{"formula": "tetragonal Ga3RhSr", "sg": "I4mm, no. 107", "xc": "DFT-LDA", "volume [Å³ per atom]": 19.2}
{"formula": "orthorhombic Si7C", "sg": "Amm2, no. 38", "xc": "HSE", "volume [Å³ per atom]": 17.4}